PBEsol ΔSCF on r2SCAN+rVV10 geometries run on clean InP(110) slab, W atom (in F5W; bonded to 5 F, and to P of the surface) of the adsorbed product of the step WF6 → WF5* + F*, adsorbate coverage of 0.68 per nm² (remark: not checked against measurements; the product may have lower forms; less sure, as electrons probably drifted into a level that the hole pulls down; less sure for a transition metal in a compound) finished: W 4f7/2 binding energy shift relative to W bonded to 6 F in gas-phase WF6 = -5.35 eV
HSE06 ΔSCF on r2SCAN+rVV10 geometries run on OH-terminated m-ZrO2(-111) (4.5 bridging OH nm⁻²), W atom (bonded to 6 F, and to 2 O of the surface) of intact adsorbed WF6, adsorbate coverage of 0.75 per nm² (remark: not checked against measurements; a bond of the surface opens; less sure, as electrons probably drifted into a level that the hole pulls down; less sure for a transition metal in a compound) finished: W 4f7/2 binding energy shift relative to W bonded to 6 F in gas-phase WF6 = -3.86 eV
r2SCAN ΔSCF on r2SCAN+rVV10 geometries run on bare, unpassivated (-111) surface of the monoclinic polymorph of HfO2, W atom (in Cl5W; bonded to 5 Cl, and to O of the surface) of reacted WCl6 (split into Cl5W (on Hf and O) and Cl (on Hf)), adsorbate coverage of 0.76 per nm² (remark: not checked against measurements; other products may be lower; less sure, as electrons probably drifted into a level that the hole pulls down; less sure for a transition metal in a compound) finished: W 4f7/2 binding energy shift relative to W bonded to 6 Cl in gas-phase WCl6 = -2.10 eV, final-state component ΔE_final of the W 4f7/2 shift from W bonded to 6 Cl in WCl6 gas = -1.28 eV
RPBE ΔSCF on r2SCAN+rVV10 geometries run on clean TiN(100) slab, W atom (in F4W; bonded to 4 F, and to N and 2 Ti of the surface) of the adsorbed product of the step WF5* → WF4* + F* (earlier: WF6 dissociates at its bond to F), adsorbate coverage of 0.86 per nm² (remark: not checked against measurements; the product may have lower forms; less sure for a transition metal in a compound) finished: EB(W 4f7/2) + Φ(adsorbate-free surface) − EB(W 4f7/2 of W bonded to 6 F in gas-phase WF6) = -10.32 eV